Calculated properties

Co at the Σ9 (114)[1-10] symmetric tilt grain boundary in fcc Cu, substituting for Cu, 3.69 solute atoms per nm² by r2SCAN (remark: a lower structure may exist; the solute's site lies off the boundary plane) => minimum Co-Co distance 2.53 Å, minimum Co-Cu distance 2.60 Å, Q$_{Bader}$ of solute Co 0.20 e, increase in normal expansion over the pure, solute-free grain boundary 0.02 Å, μ(Co solute) 1.91 μ_B
the gas-phase addition Ta((CH3)3CN)(N(CH3)2)3 + SiH4 → TaH(SiH3NC(CH3)3)(N(CH3)2)3 by ωB97X-D3(BJ) => net atomic charge of Ta in the product from Hirshfeld population analysis 0.61 e, net atomic charge of Si in the product from Hirshfeld population analysis 0.32 e